{"compound": "NiCa₂N₂", "space_group": "I4/mmm", "method": "PBE", "shear modulus [GPa]": 49, "Young's modulus [GPa]": 124}
{"compound": "Pt₂WV", "space_group": "I4̄m2", "system": "spin-paired calculation", "method": "r²SCAN", "volume [Å³/atom]": 14.7}
{"compound": "SnHgNa₂S₄", "space_group": "Pc", "method": "PBE", "energy of formation [eV/atom]": -0.68}
{"compound": "RbPH2", "space_group": "P21/m", "method": "G0W0@r2SCAN", "computed excess of the least direct gap over the band gap by G0W0, before the exciton [eV]": 0.00}